DFT results

NiB4O7 in Cmcm, Al substituting for B (site 2 of 2), 1 in 16 by DD-r²SCANH → calculated HOMO-LUMO gap 6.604 eV, net spin magnetic moment per cell 8 μB, maximum site-projected spin moment 1.785 μB
SnRuSc$_2$ in P4/mmm, no. 123, (1 1 0) slab, 4.5 Å film by r²SCAN+SOC → electronic DOS in a window of about ±0.2 eV centered on the Fermi energy 0.693 states/eV per atom